Computed values

polar orthorhombic ZrO₂, C on the Zr site (C_{Zr}), at the chemical potential limit most favorable to the defect by r2SCAN with HSE06 band edges (remark: further charges may be stable) → formation energy (charge -2, Fermi level at VBM) 10.21 eV